{"compound": "TaMoO4", "space_group": "I41md", "method": "r²SCAN+U", "bulk modulus [GPa]": 225}
{"compound": "AlCo2Ge2", "space_group": "P3m1, no. 156", "method": "r²SCAN+rVV10", "bulk modulus [GPa]": 176}
{"compound": "GaIn4Ru20Sc15", "space_group": "I4/m, no. 87", "method": "DFT (r2SCAN)", "bulk modulus [GPa]": 162}
{"compound": "Sc3ReC4", "space_group": "Immm", "method": "DFT (r2SCAN)", "bulk modulus [GPa]": 203}
{"compound": "Cd2SrAs2", "space_group": "P-3m1, no. 164", "method": "r²SCAN+rVV10", "bulk modulus [GPa]": 55}
{"compound": "MoScC2", "space_group": "R-3m, no. 166", "method": "DFT (r2SCAN)", "bulk modulus [GPa]": 257}
{"compound": "BeGeSe3", "space_group": "Cc, no. 9", "method": "DFT (r2SCAN)", "bulk modulus [GPa]": 39}
{"compound": "TaNbNi6", "space_group": "P4/mmm", "method": "DFT (r2SCAN)", "bulk modulus [GPa]": 237}